Relaxed structures from a DFT study of Zr(NMe2)4 adsorbed on bare β-Si3N4(0001)

They can include metastable forms and reference structures, such as a clean host or a free molecule. Learned potentials proposed many of the starting structures, and made any amorphous part.

A slab (C8H42N64Si45Zr), relaxed in r2SCAN+rVV10 with the first 60 atoms held:
160
Lattice="13.1581 0 0 -6.5791 11.3953 0 0 0 31" pbc="T T F"
H 10.907 0.976 5
H 6.859 1.361 5
H 1.971 1.461 5
H 4.328 4.775 5
H 0.28 5.159 5
H 8.55 5.26 5
H -2.251 8.573 5
H 6.859 8.957 5
H 1.971 9.058 5
H 4.546 1.866 5.36
H -0.657 2.727 5.36
H 9.268 3.005 5.359
H -2.033 5.664 5.36
H 5.922 6.525 5.36
H 2.689 6.803 5.359
H 4.546 9.463 5.36
H -0.657 10.323 5.36
H -3.89 10.602 5.359
N 8.772 0 6.197
Si 10.487 0.212 6.197
Si 7.731 1.379 6.197
Si 1.52 2.207 6.197
N -0.203 2.392 6.197
N 4.609 2.426 6.197
N 8.752 2.779 6.197
N 2.193 3.798 6.197
Si 3.908 4.011 6.197
Si 1.152 5.177 6.197
Si 8.099 6.006 6.197
N -1.97 6.225 6.197
N 6.376 6.191 6.197
N 2.173 6.577 6.197
N -4.386 7.597 6.197
Si -2.672 7.809 6.197
Si 7.731 8.975 6.197
Si 1.52 9.804 6.197
N -0.203 9.989 6.197
N 4.609 10.023 6.197
N -4.406 10.375 6.197
N 4.386 0 7.649
N 10.985 1.02 7.649
N 1.97 1.372 7.649
N 6.782 1.406 7.649
Si 5.059 1.591 7.649
Si -1.152 2.42 7.649
Si 9.251 3.586 7.649
N -2.193 3.799 7.649
N 4.406 4.818 7.649
N 0.203 5.205 7.649
N 8.549 5.171 7.649
Si -1.52 5.389 7.649
Si 5.427 6.218 7.649
Si 2.672 7.384 7.649
N 4.386 7.597 7.649
N -2.173 8.617 7.649
N 1.97 8.969 7.649
N 6.782 9.003 7.649
Si 5.059 9.188 7.649
Si -1.152 10.017 7.649
Si -3.908 11.183 7.649
Si 10.491 0.178 9.06
Si 7.736 1.377 9.099
Si 1.487 2.223 9.059
N -0.243 2.363 9.12
N 4.65 2.443 9.111
N 8.718 2.808 9.122
N 2.18 3.808 9.094
Si 3.906 4.011 9.101
Si 1.157 5.202 9.063
Si 8.097 6.005 9.102
N 6.366 6.147 9.122
N -1.936 6.215 9.106
N 2.164 6.612 9.108
N -4.373 7.603 9.099
Si -2.653 7.792 9.063
Si 7.758 8.995 9.062
Si 1.494 9.798 9.062
N -0.23 9.965 9.108
N 4.656 10.005 9.121
N -4.417 10.425 9.12
N 2.195 11.378 9.091
N 10.875 1.034 10.529
N 6.801 1.234 10.54
N 2.033 1.462 10.528
N 0.187 5.091 10.512
N -2.263 8.696 10.508
N 6.825 8.904 10.533
N 2.067 9.009 10.512
Si 5.119 1.653 10.616
Si -1.198 2.398 10.639
Si 9.162 3.596 10.642
N 4.253 4.888 10.55
N 8.678 5.265 10.552
Si -1.545 5.371 10.626
Si 5.454 6.14 10.639
Si 2.697 7.373 10.627
Si 5.101 9.162 10.64
Si -1.158 10.057 10.628
Si -3.908 11.237 10.635
N 4.387 0.067 10.665
N 10.903 3.771 10.68
N 4.436 7.562 10.678
Si 1.29 2.365 11.745
Si 1.338 5.226 11.74
Si -2.719 7.638 11.737
Si -5.181 9.104 11.749
Si 1.379 9.937 11.741
Si 3.881 11.335 11.743
Si 7.689 1.366 12.02
N -0.282 2.325 12.049
N 4.963 2.689 11.974
N 8.347 2.92 12.02
Si 3.927 4.003 12.001
N 6.44 5.771 12.015
Si 8.109 6.004 12.009
N -1.911 6.281 11.989
N 2.106 6.606 12.003
N -0.201 9.942 12.01
N 4.704 9.995 12.048
N -4.43 10.487 12.049
N 2.156 3.77 12.162
N -4.388 7.658 12.17
N 2.232 11.374 12.158
H 4.262 6.709 13.079
H 4.831 0.825 13.225
H 10.188 4.027 13.165
Zr 6.615 3.82 13.337
N 6.867 1.352 13.625
N 4.371 4.648 13.615
N 8.517 5.283 13.598
C 9.829 4.686 13.945
C 5.582 0.702 13.992
C 4.269 6.088 13.964
H -2.59 5.472 14.086
H 3.59 2.769 14.233
H -0.839 11.031 14.15
H 8.821 1.246 14.511
H 3.336 6.274 14.501
H 7.257 6.766 14.476
H 1.34 11.123 14.5
C 7.829 0.809 14.621
C 3.608 3.801 14.582
C 8.232 6.306 14.638
H 5.109 6.397 14.583
H 8.993 7.09 14.621
H 2.58 4.157 14.665
H 5.232 1.163 14.922
H 9.731 4.126 14.872
H 8.424 2.882 15.516
N 6.608 3.978 15.46
H 7.449 1.006 15.62
H 4.069 3.804 15.561
H 8.239 5.833 15.615
H 5.069 5.316 16.096
C 7.736 3.4 16.173
C 5.903 4.744 16.476
H 8.315 4.17 16.705
H 7.399 2.688 16.941
H 6.584 5.458 16.965
H 5.527 4.085 17.274

A slab (C8H42N64Si45Zr), relaxed in r2SCAN+rVV10 with the first 60 atoms held:
160
Lattice="13.1581 0 0 -6.5791 11.3953 0 0 0 31" pbc="T T F"
H 10.907 0.976 5
H 6.859 1.361 5
H 1.971 1.461 5
H 4.328 4.775 5
H 0.28 5.159 5
H 8.55 5.26 5
H -2.251 8.573 5
H 6.859 8.957 5
H 1.971 9.058 5
H 4.546 1.866 5.36
H -0.657 2.727 5.36
H 9.268 3.005 5.359
H -2.033 5.664 5.36
H 5.922 6.525 5.36
H 2.689 6.803 5.359
H 4.546 9.463 5.36
H -0.657 10.323 5.36
H -3.89 10.602 5.359
N 8.772 0 6.197
Si 10.487 0.212 6.197
Si 7.731 1.379 6.197
Si 1.52 2.207 6.197
N -0.203 2.392 6.197
N 4.609 2.426 6.197
N 8.752 2.779 6.197
N 2.193 3.798 6.197
Si 3.908 4.011 6.197
Si 1.152 5.177 6.197
Si 8.099 6.006 6.197
N -1.97 6.225 6.197
N 6.376 6.191 6.197
N 2.173 6.577 6.197
N -4.386 7.597 6.197
Si -2.672 7.809 6.197
Si 7.731 8.975 6.197
Si 1.52 9.804 6.197
N -0.203 9.989 6.197
N 4.609 10.023 6.197
N -4.406 10.375 6.197
N 4.386 0 7.649
N 10.985 1.02 7.649
N 1.97 1.372 7.649
N 6.782 1.406 7.649
Si 5.059 1.591 7.649
Si -1.152 2.42 7.649
Si 9.251 3.586 7.649
N -2.193 3.799 7.649
N 4.406 4.818 7.649
N 0.203 5.205 7.649
N 8.549 5.171 7.649
Si -1.52 5.389 7.649
Si 5.427 6.218 7.649
Si 2.672 7.384 7.649
N 4.386 7.597 7.649
N -2.173 8.617 7.649
N 1.97 8.969 7.649
N 6.782 9.003 7.649
Si 5.059 9.188 7.649
Si -1.152 10.017 7.649
Si -3.908 11.183 7.649
N 8.782 0 9.098
Si 10.498 0.195 9.065
Si 7.759 1.396 9.063
Si 1.493 2.196 9.068
N -0.231 2.377 9.111
N 4.647 2.403 9.12
N 8.75 2.823 9.119
N 2.181 3.785 9.119
Si 3.909 3.971 9.062
Si 1.147 5.182 9.109
Si 8.072 6.016 9.061
N 6.343 6.148 9.116
N -1.925 6.243 9.125
N 2.156 6.591 9.102
N 8.76 7.6 9.088
Si -2.673 7.811 9.102
Si 7.745 8.997 9.056
Si 1.507 9.797 9.102
N -0.219 9.938 9.128
N 4.64 10.017 9.102
N -4.409 10.406 9.104
N 10.894 1.081 10.52
N 6.827 1.309 10.529
N 2.077 1.398 10.507
N 4.302 4.817 10.53
N 8.612 5.253 10.533
N -2.341 8.689 10.549
N 6.769 8.902 10.493
N 2.072 9.022 10.53
Si 5.107 1.552 10.638
Si -1.165 2.443 10.625
Si 9.254 3.63 10.641
N 0.229 5.15 10.591
Si 5.395 6.176 10.632
Si 2.671 7.408 10.55
N 4.376 7.579 10.641
Si 5.053 9.187 10.617
Si -3.865 11.157 10.624
N -2.18 3.868 10.676
Si -1.496 5.484 10.665
Si -1.11 9.914 10.667
N -2.131 11.347 10.68
Si 7.855 6.153 11.743
Si 7.882 9.046 11.741
Si 10.423 0.011 11.751
Si 7.983 1.476 11.751
Si 1.395 2.297 11.756
Si 3.89 3.722 11.751
N -0.186 2.347 11.993
N 4.705 2.378 12.049
N 8.737 2.863 12.043
Si 1.147 5.116 12.038
N -1.747 6.494 12.048
N 2.08 6.545 11.952
Si -2.731 7.86 12.014
Si 1.512 9.721 12.045
N 4.691 10.067 11.998
N -4.482 10.411 12.001
N 6.284 6.086 12.053
N 8.677 7.58 12.144
N -0.159 9.521 12.057
N 8.755 0.025 12.167
N 2.24 3.729 12.216
H 2.639 6.774 12.767
H -1.438 4.103 12.948
H -1.989 10.655 13.112
H 3.306 8.523 13.29
N 0.279 5.222 13.604
N -2.429 8.621 13.625
C 2.352 9.005 13.555
Zr -0.35 7.514 13.686
C -0.97 4.441 13.859
C -2.353 10.071 13.944
H 2.675 9.88 14.143
H -3.346 10.433 14.207
H -1.695 5.058 14.388
N 1.501 8.167 14.373
H -0.731 3.562 14.458
H -4.356 8.41 14.51
H 2.18 5.462 14.551
H -3.372 6.936 14.551
C -3.342 8.023 14.633
H 1.459 3.852 14.733
C 1.246 4.922 14.697
H -1.682 10.213 14.793
H 3.185 7.41 15.399
H 0.821 5.241 15.647
C 2.208 7.877 15.606
H -2.987 8.284 15.625
N -0.773 7.317 15.733
H -0.109 9.322 15.917
H -1.475 5.361 16.175
H 2.425 8.802 16.161
H 1.638 7.214 16.252
C -0.589 8.54 16.505
C -1.318 6.329 16.641
H -1.546 8.931 16.885
H -2.282 6.654 17.065
H 0.042 8.356 17.386
H -0.642 6.177 17.498
